| crystal | symmetry | functional | result |
|---|---|---|---|
| rhombohedral Ni17S18 | R-3m, No. 166 | r2SCAN meta-GGA | formation energy -0.5 eV per atom |
| tetragonal AcAtBi2O4 | P4/mmm, No. 123 | r2SCAN meta-GGA | volume 21 Å³ per atom |